Calculations on LiZrCu4 [F-43m, #216] with PET-OMAD-S (machine-learned potential) yield a shear modulus (Hill average) of 54.71 GPa, a Young's modulus (Hill average) of 141.6 GPa, an elastic constant C11 of 171.6 GPa, an elastic constant C12 of 86.47 GPa, an elastic constant C44 of 64.70 GPa and a Poisson's ratio (Hill average) of 0.294.

Calculations on Ag2SnCl6 [R-3, #148] with PET-MAD-S 1.6+D3(BJ) (machine-learned potential) yield a shear modulus (Hill average) of 9.37 GPa, a Young's modulus (Hill average) of 24.31 GPa, an elastic constant C11 of 40.81 GPa, an elastic constant C12 of 21.31 GPa, an elastic constant C13 of 8.46 GPa and an elastic constant C33 of 28.57 GPa.

With PET-MAD-S 1.6 (machine-learned potential), we obtain for Hg2Be3S4Se [I-4m2] a shear modulus (Hill average) of 36.62 GPa, a Young's modulus (Hill average) of 94.60 GPa, an elastic constant C11 of 129.4 GPa, an elastic constant C12 of 30.74 GPa, an elastic constant C13 of 60.39 GPa and an elastic constant C33 of 121.8 GPa.

With PET-OMat-S (machine-learned potential), we obtain for Mn3Ru3Pt2Ni2 [P4mm, #99] (remark: not the ground state) a shear modulus (Hill average) of 83.66 GPa, a Young's modulus (Hill average) of 218.8 GPa, an elastic constant C11 of 313.6 GPa, an elastic constant C12 of 88.99 GPa, an elastic constant C13 of 160.0 GPa and an elastic constant C33 of 261.8 GPa.

With SevenNet-0 (machine-learned potential), we obtain for Ti5In3 [P6_3/mcm, #193] a shear modulus (Hill average) of 21.62 GPa, a Young's modulus (Hill average) of 60.48 GPa, an elastic constant C11 of 129.5 GPa, an elastic constant C12 of 88.08 GPa, an elastic constant C13 of 82.14 GPa and an elastic constant C33 of 129.2 GPa.

With MACE-MPA-0+D3(BJ) (machine-learned potential), we obtain for Ge2SnSiO8 [Pmmm, #47] a shear modulus (Hill average) of 126.0 GPa, a Young's modulus (Hill average) of 317.3 GPa, a Poisson's ratio (Hill average) of 0.259, a longitudinal speed of sound in a polycrystal of 8.100 km/s, a transverse speed of sound in a polycrystal of 4.620 km/s and an elastic Debye temperature of 713.2 K.

With PET-OMat-S (machine-learned potential), we obtain for V2PdNi3 [P4/mmm] a shear modulus (Hill average) of 72.08 GPa, a Young's modulus (Hill average) of 191.7 GPa, an elastic constant C11 of 330.1 GPa, an elastic constant C12 of 96.64 GPa, an elastic constant C13 of 137.6 GPa and an elastic constant C33 of 286.0 GPa.

With SevenNet-l3i5 (machine-learned potential), we obtain for LuZr4TiGe4 [P4/m] a shear modulus (Hill average) of 47.15 GPa, a Young's modulus (Hill average) of 125.3 GPa, an elastic constant C11 of 184.2 GPa, an elastic constant C12 of 91.56 GPa, an elastic constant C13 of 95.05 GPa and an elastic constant C33 of 165.8 GPa.

Calculations on ZrPdGe [P-6m2, #187] with PET-OMAD-S (machine-learned potential) yield a shear modulus (Hill average) of 63.08 GPa, a Young's modulus (Hill average) of 165.2 GPa, an energy relative to the Pnma structure of 131.4 meV/atom, a Poisson's ratio (Hill average) of 0.310, a longitudinal speed of sound in a polycrystal of 5.090 km/s and a transverse speed of sound in a polycrystal of 2.672 km/s.

With r²SCAN, we obtain for Cd2SeTe [P3m1, #156] a shear modulus (Hill average) of 14.10 GPa, a Young's modulus (Hill average) of 38.28 GPa, an elastic constant C11 of 64.51 GPa, an elastic constant C12 of 37.27 GPa and an elastic constant C13 of 31.12 GPa.

With PET-OMAD-S (machine-learned potential), we obtain for IrRh6Cd [P4/mmm] (on the lattice of IrRh6Zn) a shear modulus (Hill average) of 156.2 GPa, a Young's modulus (Hill average) of 401.4 GPa, an elastic constant C11 of 482.9 GPa, an elastic constant C12 of 224.8 GPa, an elastic constant C13 of 234.6 GPa and an elastic constant C33 of 442.8 GPa.

Calculations on Mn5Ga2Al [I4/mmm, #139] with GGA-PBEsol (remark: not the ground state) yield a shear modulus (Hill average) of 73.55 GPa, a Young's modulus (Hill average) of 192.9 GPa, an elastic constant C11 of 236.0 GPa, an elastic constant C12 of 122.4 GPa, an elastic constant C13 of 154.2 GPa and an elastic constant C33 of 198.6 GPa.

With PET-MAD-S 1.6 (machine-learned potential), we obtain for MgLi2SiS2Se2 [Pm, #6] (Pm ordered phase, 58% dissimilar pairs) a shear modulus (Hill average) of 19.57 GPa, a Young's modulus (Hill average) of 50.82 GPa, a highest zone-centre vibration of the computed cell of 505.7 cm⁻¹, an energy relative to the C2 order of 2.944 meV/atom, a Poisson's ratio (Hill average) of 0.298 and a longitudinal speed of sound in a polycrystal of 4.955 km/s.

With SevenNet-0 (machine-learned potential), we obtain for WMoIr2Co4 [Amm2, #38] a shear modulus (Hill average) of 60.16 GPa, a Young's modulus (Hill average) of 167.9 GPa, a Poisson's ratio (Hill average) of 0.395, a longitudinal speed of sound in a polycrystal of 4.881 km/s, a transverse speed of sound in a polycrystal of 2.032 km/s and an elastic Debye temperature of 292.4 K.

With SevenNet-l3i5 (machine-learned potential), we obtain for NbMo2C2 [R-3m] a shear modulus (Hill average) of 96.03 GPa, a Young's modulus (Hill average) of 257.9 GPa, an elastic constant C11 of 391.4 GPa, an elastic constant C12 of 182.0 GPa, an elastic constant C13 of 224.8 GPa and an elastic constant C33 of 429.1 GPa.

With SevenNet-l3i5 (machine-learned potential), we obtain for Hf5MoRu4 [P4/mmm, #123] a shear modulus (Hill average) of 36.39 GPa, a Young's modulus (Hill average) of 102.7 GPa, an elastic constant C11 of 261.4 GPa, an elastic constant C12 of 165.2 GPa, an elastic constant C13 of 159.9 GPa and an elastic constant C33 of 250.8 GPa.